DFT results

According to r2SCAN+rVV10, LiGeO2F (Pnma) has a volume of 9.1 Å³ per atom.
According to r2SCAN, KLi$_2$VS$_4$ (#121) has a net magnetic moment μ of 0.00 Bohr magnetons per atom.